Calculated properties

[RPBE//rev-vdW-DF2] the reaction Ti(N(CH3)2)2Cl2* + Al(CH3)2* → Ti(N(CH3)2)2Cl* + Al(CH3)2Cl* on Al-terminated Al3Ti(110) (remark: this method puts whole depositions too far uphill; an adsorbate has partly split): ΔE of reaction with adsorbates at infinite separation = 0.01 eV
[ωB97M-V without VV10//ωB97X-D3(BJ)] gaseous SiOCl, name: chlorooxosilicon: permanent dipole moment (PDM) = 2.99 D
[optB88-vdW//rev-vdW-DF2] I adatom on Si-terminated Mo3Si(110) (remark: the same calculation in rev-vdW-DF2 missed its lab check on binding energies): ΔG_ads (harmonic approximation, 200 °C, 10 Pa) = -1.57 eV, ΔG_ads (harmonic approximation, 300 °C, 10 Pa) = -1.37 eV, ΔG_ads (harmonic approximation, 400 °C, 10 Pa) = -1.17 eV
[HSE06-D3(BJ)//r2SCAN+rVV10] hydroxylated monoclinic HfO2(001), with 7.6 bridging OH per nm², reaction O-H* + ZrCl4 → O-ZrCl3* + HCl (first ligand exchange), 1.06 nm² cell (remark: not checked against measurements): reactant adsorption energy (negative if bound) = -3.11 eV, reaction energy from separated reactants to separated products = -1.77 eV, ΔE_rxn (separated reactants → separated products, best site found) = -2.21 eV, ΔE (separated reactants → adsorbed products, before desorption) = -2.39 eV, volatile by-product desorption energy = 0.62 eV
[r2SCAN with semicore states] Ga2O3 in the amorphous phase, O atom (bonded to 3 Ga at 1.83 to 1.91 Å), defect-free, quenched sample 4 (remark: such values missed their lab check; a learned potential made the glass): oxygen-17 quadrupolar coupling C_Q = 5.26 MHz
[HSE06] nitrogen substituting for oxygen in amorphous InGaZnO4 with a low density of 5.53 g/cm³, at an O site originally bonded to Ga at 1.87 Å, In at 2.11 Å, In at 2.24 Å, In at 2.42 Å (remark: a learned potential made the glass; not checked against measurements, and a related check on crystals missed; one site in one model; includes a lasting rearrangement of the glass): (+/-) CTL above the VBM = 1.80 eV
[rev-vdW-DF2//r2SCAN+rVV10] clean C54-TiSi2(001) surface, butylphosphonic acid adsorbed, 1.57 nm² cell (remark: not checked against measurements; the slab has a lower form): ΔE_ads for the molecularly adsorbed state (negative = stable) = -2.37 eV
[r2SCAN] Ge-for-W substitution in amorphous WN, mean over sites (remark: a learned potential made the glass): Bader effective charge of Ge, positive for electron loss = 0.99 e, Bader region volume of the Ge atom = 12.1 Å³, magnetic moment of Ge = 0.0 μ_B, d_min(Ge–X), X = any neighbouring atom = 1.90 Å
[PBE0-D3(BJ)//ωB97X-D3(BJ)] gas-phase dissociative ionization e⁻ + AlH(vinyl) → Al(vinyl)⁺ + H + 2 e⁻ (remark: not checked against measurements): reaction threshold energy from thermochemistry at 0 K = 9.69 eV
[PBEsol + Boltzmann transport with a constant mean free path] α-ThSi2-type lanthanum disilicide, r2SCAN structure (remark: not checked against measurements): three-axis-averaged transverse orbital Δρ/ρ(0) at Bℓ = 100 T nm (ℓ the mean free path) = 2.3 %, three-axis-averaged transverse orbital Δρ/ρ(0) at Bℓ = 1000 T nm (ℓ the mean free path) = 45 %, longitudinal orbital MR ratio [ρ(B) − ρ(0)]/ρ(0) at Bℓ = 100 T nm, three-axis mean = 1.3 %, longitudinal orbital MR ratio [ρ(B) − ρ(0)]/ρ(0) at Bℓ = 1000 T nm, three-axis mean = 25 %
[r2SCAN ΔSCF] a-InGaZnO (In:Ga:Zn = 2:1:2), In atom (neighbours O at 2.11, 2.16, 2.16, 2.33 and 2.37 Å; H at 1.81 Å; nearest metal Zn at 3.00 Å; 1.81 Å from the defect) at interstitial H (charge -1; as H on metal; nearest metals In at 1.8 Å, In at 2.0 Å, In at 3.0 Å, Ga at 3.0 Å and Zn at 3.2 Å) (remark: not checked against measurements; a learned potential made the glass; usually not the lowest form at this charge; without the cell's charged background, about 0.2 eV higher per unit of positive charge): EB(In 3d) − ⟨EB(In 3d, defect-free film)⟩ = -0.16 eV
[r2SCAN] α-alumina [No. 167], H_i-C_Al pair, charge +2, atom: O with 1 H at 1.01 Å and 3 Al at 1.88 to 1.91 Å, 1.0 Å from the defect: net Bader charge on O in the ground state = -1.57 e, defect-induced change in the Bader charge on oxygen = 0.10 e
[r2SCAN+rVV10] a free-standing (001) film of 8 cation layers cut from monoclinic (P21/c) Hf0.5Zr0.5O2, Hf and Zr in alternate planes, in-plane lattice relaxed, with areas as cut, bare (remark: not checked against measurements): mean d(M–O_2c) on the higher-E_vac face = 2.01 Å, mean atoms-in-molecules (AIM) charge per O atom bonded to 2 cations at the face whose vacuum level lies higher = -1.26 e, mean d(M–O_3c) on the higher-E_vac face = 2.07 Å, mean atoms-in-molecules (AIM) charge per O atom bonded to 3 cations at the face whose vacuum level lies higher = -1.30 e, mean d(M–O_4c) on the higher-E_vac face = 2.22 Å, mean atoms-in-molecules (AIM) charge per O atom bonded to 4 cations at the face whose vacuum level lies higher = -1.38 e
[r2SCAN] cubic zirconium nitride (ZrN) [No. 225], Cl_i defect, most stable site, Cl takes a site of N and pushes that atom out, Cl next to 4 N and 6 Zr, host N displaced off the lattice sites, Cl taken from Cl2 gas (remark: not checked against measurements; the small cell strains the interstitial, raising its energy): dissolution energy neglecting zero-point vibrations = 6.39 eV, dissolution energy including zero-point vibrational energy = 6.44 eV
[ωB97M-V/SMD//B3LYP-D4] Si-Si bond cleavage in SiH2(OH)-SiH3 (a cluster model of silicon) by OH⁻ in aqueous solution, 3 further explicit waters, etchant at 1 mol/L, associative path (remark: this method missed its lab check): electronic energy ΔE of the prereaction complex referenced to the free reactants = -76.2 kJ mol⁻¹, TS1 electronic energy relative to the free reactants (Si-O bond forms) = -31.6 kJ mol⁻¹, Eel(INT1, adduct) − Eel(separated reactants) = -61.8 kJ mol⁻¹, E_elec of the Si–Si cleavage transition state TS2 relative to the sum of the isolated reactant energies = -51.9 kJ mol⁻¹, Eel(INT2, bond cleaved, new group on the center) − Eel(separated reactants) = -78.3 kJ mol⁻¹, ΔE(TS3, H transfer) relative to isolated reactants = -65.1 kJ mol⁻¹
[r2SCAN+rVV10] SH/Cu(111), clean surface, coverage 1.14 per nm², intact: closest bonding distance of adsorbate S to surface Cu = 2.27 Å, largest change in sulfur-hydrogen bond length on adsorption = 0.021 Å